r2SCAN with semicore states predicts that a Ga atom (bonded to 4 O at 1.82 to 1.88 Å) in amorphous InGaZnO4 (defect-free, quenched sample 2) (remark: such values missed their lab check; a learned potential made the glass) has a ⁷¹Ga quadrupolar coupling constant C_Q of 17.6 MHz.